Calculated properties

Ni<sub>63</sub>Ti<sub>21</sub>P<sub>16</sub> metallic glass (at.%) / r2SCAN (remark: a learned potential made the glass) / KG electrical resistivity at 300 K 186 micro-ohm cm
amorphous Si76La24 oxynitride with 18% N / r2SCAN+rVV10 (remark: a learned potential made the glass) / constant-volume specific heat (harmonic approximation, 500 K) 0.675 J g⁻¹ K⁻¹ / constant-volume specific heat (harmonic approximation, 600 K) 0.715 J g⁻¹ K⁻¹
a-(ZrO<sub>2</sub>)<sub>0.689</sub>(Al<sub>2</sub>O<sub>3</sub>)<sub>0.13</sub>(HfO<sub>2</sub>)<sub>0.181</sub> / r2SCAN with HSE06's shift (remark: a learned potential made the glass) / computed Tauc band gap 5.208 eV / index of refraction (n) for 633 nm light 2.086
a-HfO<sub>0.82</sub>N<sub>0.79</sub> / r2SCAN+rVV10 (remark: a learned potential made the glass) / constant-volume specific heat (harmonic approximation, 500 K) 0.286 J g⁻¹ K⁻¹ / constant-volume specific heat (harmonic approximation, 600 K) 0.296 J g⁻¹ K⁻¹
a-O<sub>66.67</sub>Ti<sub>33.33</sub>, carbon atom occupying a titanium site / HSE06 (remark: this method missed its lab check; a learned potential made the glass; only 2 of 6 sites gave a value) / standard deviation over sites of the vertical charge transition level above the VBM, charge +1 to 0 0.14 eV
amorphous Si54Al46 oxide / r2SCAN+rVV10 (remark: a learned potential made the glass) / constant-volume specific heat (harmonic approximation, 500 K) 0.990 J g⁻¹ K⁻¹ / constant-volume specific heat (harmonic approximation, 600 K) 1.05 J g⁻¹ K⁻¹
amorphous As36Ge27Te37 / r2SCAN+rVV10 (remark: a learned potential made the glass; its conductivities tend to be high) / k<sub>min</sub>(300 K) in the Cahill-Pohl model 0.31 W/m-K / high-temperature minimum thermal conductivity (Cahill model) 0.32 W/m-K / longitudinal wave velocity 2.58 km s⁻¹ / shear sound velocity 1.44 km s⁻¹
amorphous Zn58Ga24Si18 oxide / r2SCAN+rVV10 (remark: a learned potential made the glass; this method failed its lab check; its conductivities tend to be low) / κ<sub>AF</sub> at 600 K 0.773 W/m-K
a-(SnO<sub>2</sub>)<sub>0.614</sub>(Al<sub>2</sub>O<sub>3</sub>)<sub>0.136</sub>(ZnO)<sub>0.25</sub> / r2SCAN+rVV10 (remark: a learned potential made the glass) / Born effective charge averaged over Al atoms 2.93 e / Born effective charge averaged over O atoms -2.01 e / Born effective charge averaged over Sn atoms 4.00 e / Born effective charge averaged over Zn atoms 2.18 e
amorphous Ta83Hf11Ti6 oxide / r2SCAN with HSE06's shift (remark: a learned potential made the glass) / computed Tauc band gap 4.597 eV / index of refraction (n) for 633 nm light 2.099
a-(SiO<sub>2</sub>)<sub>0.564</sub>(Y<sub>2</sub>O<sub>3</sub>)<sub>0.218</sub>(MgO)<sub>0.154</sub>(La<sub>2</sub>O<sub>3</sub>)<sub>0.064</sub> / a learned potential / density (d) 3.952 g cm⁻³ / number density (ρ<sub>N</sub>) 73.651 atoms/nm³ / mean cation coordination number 5.349
a-Ge<sub>11</sub>Si<sub>10</sub>As<sub>17</sub>Se<sub>62</sub> (at.%) / r2SCAN+rVV10 (remark: a learned potential made the glass) / Born effective charge averaged over As atoms 1.32 e / Born effective charge averaged over Ge atoms 2.32 e / Born effective charge averaged over Se atoms -1.15 e / Born effective charge averaged over Si atoms 2.36 e
a-Ge<sub>46</sub>Te<sub>41</sub>Se<sub>13</sub> (at.%) / r2SCAN+rVV10 (remark: a learned potential made the glass; its conductivities tend to be high) / k<sub>min</sub>(300 K) in the Cahill-Pohl model 0.30 W/m-K / high-temperature minimum thermal conductivity (Cahill model) 0.30 W/m-K / longitudinal wave velocity 2.53 km s⁻¹ / shear sound velocity 1.38 km s⁻¹
a-Ag<sub>20</sub>Te<sub>56</sub>Se<sub>24</sub> (at.%) / r2SCAN with HSE06's shift (remark: a learned potential made the glass) / index of refraction (n) for 1550 nm light 5.080
amorphous As24Ga14Sb14Se48 / r2SCAN+rVV10 (remark: a learned potential made the glass) / constant-volume specific heat (harmonic approximation, 100 K) 0.212 J g⁻¹ K⁻¹ / constant-volume specific heat (harmonic approximation, 150 K) 0.253 J g⁻¹ K⁻¹ / constant-volume specific heat (harmonic approximation, 200 K) 0.272 J g⁻¹ K⁻¹ / constant-volume specific heat (harmonic approximation, 250 K) 0.282 J g⁻¹ K⁻¹ / constant-volume specific heat (harmonic approximation, 300 K) 0.287 J g⁻¹ K⁻¹ / constant-volume specific heat (harmonic approximation, 400 K) 0.293 J g⁻¹ K⁻¹
a-(Al<sub>2</sub>O<sub>3</sub>)<sub>0.582</sub>(Na<sub>2</sub>O)<sub>0.236</sub>(SiO<sub>2</sub>)<sub>0.182</sub> / r2SCAN+rVV10 (remark: a learned potential made the glass; this method failed its lab check; its conductivities tend to be low) / κ<sub>AF</sub> at 100 K 0.501 W/m-K / κ<sub>AF</sub> at 150 K 0.732 W/m-K / κ<sub>AF</sub> at 200 K 0.894 W/m-K / κ<sub>AF</sub> at 250 K 1.01 W/m-K / κ<sub>AF</sub> at 400 K 1.20 W/m-K / κ<sub>AF</sub> at 500 K 1.26 W/m-K